Calculated properties

the reaction Rh(C2H5)(CO)2* → Rh(C2H4)(CO)2* + H* on Rh(111) by r2SCAN+rVV10//rev-vdW-DF2 (remark: the same calculation in rev-vdW-DF2 missed its lab check; the slab's lower magnetic state isn't used; further bonds break past the saddle) => energy barrier for the surface reaction from the adsorbed initial state 0.46 eV
Al vacancy on Al-terminated D023 Al3Zr(112), bulk-terminated, minimum-surface-energy termination by RPBE (remark: the same calculation in r2SCAN missed its lab check on pure metals' adatoms) => energy barrier to migration parallel to [-110] 0.59 eV, sum of formation and migration energies for diffusion along [-110], stoichiometric composition at 300 °C 1.76 eV
amorphous HfO2 with 6.7 OH per nm², H2O adsorbed on a full inhibitor layer of hexamethyldisilazane (bound by SiMe3(NHSiMe3) + H* → SiC3H9* + SiC3H11N; 2.5 per nm²), 1.19 nm² cell by transition-state theory on r2SCAN+rVV10 (remark: this method missed its lab check on layers' densities and losses; one patch of a glass that a learned potential made) => Arrhenius E_des for intact molecular desorption at 250 °C 0.91 eV, log10 of the prefactor of molecular desorption in s⁻¹ at 250 °C 16.5, log10(k_des/s⁻¹) for molecular desorption at 150 °C 5.7, log10(k_des/s⁻¹) for molecular desorption at 250 °C 7.8, log10(k_des/s⁻¹) for molecular desorption at 350 °C 9.2, log10(k_des/s⁻¹) for molecular desorption at 450 °C 10.2
a free-standing (111) film of 4 cation layers cut from polar orthorhombic (Pca21) ZrO2, polar axis c, with 1 × (OH⁻ added on the positive face and H⁺ added on the negative face) per 46 Å² cell by one-shot HSE06 on r2SCAN+rVV10 orbitals and geometries (remark: not checked against measurements; sensitive to the arrangement of H; the k-mesh can miss a band edge) => ionisation energy of the positively polarised face 7.29 eV, IE of the P⁻ face 6.96 eV, electron affinity (positive polarization face) 1.97 eV, electron affinity χ of the negatively poled surface 1.63 eV, computed bandgap (counting any surface states) 5.3 eV
gas-phase reaction AlEt2Cl + NH3 → AlEtCl(NH2) + C2H6 by ωB97M(2)//PBE0-D3(BJ) (remark: not checked against measurements) => ΔrH(298 K) -103.6 kJ/mol
a-InGaZnO4 (low density, 5.24 g/cc), In atom (bonded to 5 O at 2.06 to 2.27 Å), defect-free quenched configuration #8 by r²SCAN (remark: such values missed their lab check, which had only other elements; a learned potential made the glass) => ¹¹⁵In quadrupole coupling C_Q (eQV_zz/h) -189 MHz, quadrupolar asymmetry 0.66
a-Ga-Zn-O (Ga:Zn = 1:5) containing an O_i defect, mean of the values at the individual sites by HSE06 (relaxed in HSE06) (remark: a learned potential made the glass; not checked against measurements, and a related check on crystals missed) => effective correlation energy U_eff -0.72 eV
B-doped wurtzite GaN with B on 16.7% of cation sites, film orientation (0001), +2% biaxial strain, Ga40B8N48 simulation cell, one quasi-random structure by PBEsol (remark: not checked against measurements) => static k value perpendicular to the c-axis at fixed strain 11.37, static dielectric constant along c at fixed strain 11.68
gaseous MoCl4(OH), name: tetrachloro(hydroxo)molybdenum by B2GP-PLYP-D3(BJ)//ωB97X-D3(BJ) (remark: not checked against measurements) => vertical IE 8.84 eV, first adiabatic ionization energy 8.69 eV, vertical electron affinity (VEA) 3.47 eV, electron affinity E(optimized neutral) − E(optimized anion) 3.83 eV, vertical electron detachment energy of the anion 4.01 eV
gas-phase reaction TaCl4(NEt2) → TaCl3(NEt2) + Cl by ωB97M(2)//PBE0-D3(BJ) => bond dissociation enthalpy at 298 K 367.8 kJ/mol
gaseous GeBr by ωB97M-V//PBE0-D3(BJ) => ground-state spin multiplicity (2S+1) 2
substitutional O at the Ti site 1.8 Å below the Si-terminated C54-TiSi2(111) surface, lattice parameters a < b < c, O moves off the lattice site on relaxation by BEEF-vdW on rescaled rev-vdW-DF2 geometries (remark: the same calculation in rev-vdW-DF2 missed its lab check on pure metals; the clean surface is partly reconstructed; metastable, as the impurity lies over 1 eV lower away from the site) => substitution energy of O for Ti (O referenced to gas-phase H2O minus H2, Ti to solid Ti) 3.31 eV, energy of the impurity at this site relative to the same kind of site 4.7 Å deep (negative means more stable here) -0.39 eV
isolated neutral Rh–Os atom pair, ΔE = E_pair − ΣE_atom, lowest electronic state identified by scalar-relativistic CCSD(T) (remark: not checked against measurements; lacks spin-orbit coupling, which matters here) => V(r = 1.1 Å) 144.4 eV, V(r = 1.2 Å) 86.18 eV, V(r = 1.3 Å) 50.56 eV, V(r = 1.4 Å) 28.80 eV, V(r = 1.5 Å) 15.63 eV, V(r = 1.6 Å) 7.797 eV
amorphous Al2O3 with 7.2×10¹⁴ OH/cm², reaction GeH4 → GeH3* + H* (with the H going to the surface's O), cell footprint 1.11 nm², gas pressure set to 10 Pa by transition-state theory on ωB97M-V//r2SCAN+rVV10 (remark: r2SCAN+rVV10 missed its lab check on sticking probabilities; includes a surface proton's move; one patch of a glass that a learned potential made; the product can fall back, so it assumes a further step that takes 1 s; the slab has a lower form; with estimated vibrations) => log10(r_net / s⁻¹) per site at 150 °C, competing reactions neglected -13.9, log10(r_net / s⁻¹) per site at 250 °C, competing reactions neglected -13.2, log10(r_net / s⁻¹) per site at 350 °C, competing reactions neglected -13.0, log10(r_net / s⁻¹) per site at 450 °C, competing reactions neglected -12.7
pristine TiN(100), (benzene)(1,3-cyclohexadiene)ruthenium adsorbed on a full inhibitor layer of aniline (bound by aniline → C6H6N* + ½ H2; 4.5 per nm²), less one molecule per cell,, simulation cell cross-section 1.78 nm² by rev-vdW-DF2//r2SCAN+rVV10 (remark: not checked against measurements; its electronic state is in doubt) => energy of molecular adsorption, with negative values meaning bound -0.60 eV
gaseous AsCl2(NHMe), name: dichloro(methylamino)arsine by ωB97M-V//ωB97X-D3(BJ) (remark: not checked against measurements) => vertical IE 9.79 eV, electron affinity E(optimized neutral) − E(optimized anion) 1.42 eV, vertical electron detachment energy of the anion 3.02 eV
4H-SiC, carbon-site vacancy neighboring arsenic at the silicon position, 4H polytype, charge +2, spin 1/2, on the hexagonal site of C and the hexagonal site of Si, about C3v symmetry, nucleus: As with 3 C at 1.95 Å, part of the defect and with the most spin by r2SCAN on HSE06 geometries (remark: the isotropic part lacks core polarization; in a test radical the isotropic part was over 25% off the all-electron value) => ⁷⁵As isotropic hfcc 1233 MHz, ⁷⁵As anisotropic hyperfine constant b (A∥ = a + 2b) 90.3 MHz
an O vacancy with added N near the interface of amorphous Al2O3 on bixbyite In2O3(001), 1.2 Å into the amorphous Al2O3 from interface 1 by HISS (remark: one site in one model; a metastable level in HSE06; the same calculation in HSE06 missed its lab check) => ε(+2/+1) − E_VBM of bixbyite In2O3 2.62 eV, ε(+1/0) − E_VBM of bixbyite In2O3 2.31 eV
5-atom titanium cluster on the (110) surface of tantalum, adsorption only, no surface reaction by r2SCAN+rVV10 (remark: this method missed its lab check) => energy of the heaped or upright form less the flat-lying form 1.60 eV
clean Mo(110), reaction MoO2Cl2 → MoO2Cl* + Cl* at a full inhibitor layer of trimethoxy(propyl)silane (bound by Si(nPr)(OMe)3 → SiC5H13O2* + CH2O* + ½ H2; 2.0 per nm²), simulation cell cross-section 1.54 nm² by rev-vdW-DF2//r2SCAN+rVV10 (remark: not checked against measurements; the inhibitors move aside, over an unknown barrier; the top may be a constrained point on the way into the layer) => ΔE‡ relative to the separated reactants -0.34 eV
N dangling bond (backed by two Si) near the interface of Si3N4 on Si(001), 4.1 Å into the amorphous Si3N4 from interface 2, total charge +1, reaction: N-H + H on an anion → bare N + H2 by r²SCAN (remark: one path at one site in one model; more than one step, with one saddle converged; the reactants have a lower arrangement; only H's modes are counted; not checked against measurements) => ZPE correction to the forward barrier (H) -0.250 eV, ZPE(TS) − ZPE(initial state), D isotope -0.177 eV, ΔZPE‡_rev (H) -0.060 eV, ΔZPE of the reverse barrier with deuterium -0.042 eV, reaction-energy shift from zero-point motion for ¹H -0.190 eV, zero-point vibrational energy (ZPVE) correction to the energy of reaction, deuterium case -0.135 eV
a single Ru adatom on W(110) with Pb in a quarter of its top layer by transition-state theory on RPBE with r2SCAN+rVV10's prefactor (remark: not checked against measurements; the adatom is metastable, as it's lower once it enters or rearranges the surface; the added element's arrangement is assumed) => hopping rate per path in the easiest direction at 25 °C 1.9e-12 s⁻¹, hopping rate per path in the easiest direction at 100 °C 1.2e-07 s⁻¹, hopping rate per path in the easiest direction at 250 °C 0.036 s⁻¹, hopping rate per path in the easiest direction at 400 °C 39 s⁻¹
SiH2Br2 on the Mo/Si-terminated (110) surface of tetragonal MoSi2 by RPBE//rev-vdW-DF2 (remark: the same calculation in rev-vdW-DF2 missed its lab check; a pose with a barely broken bond is lower; some starts fell apart, so it may be short-lived) => adsorption energy ΔE_ads (exothermic negative) -0.94 eV, reaction energy to form it from the gases HBr, SiH4 and H2 -2.32 eV
CuLi2As [P63/mmc], geometry optimized at the r²SCAN level by PBEsol => ρλ along the a axis at constant λ 37.5 ×10⁻¹⁶ Ω m², (ρ₀λ)_c, constant mean free path 128 ×10⁻¹⁶ Ω m², ρ·λ (constant-MFP model, with ρ taken as 3/Tr σ) 49.1 ×10⁻¹⁶ Ω m²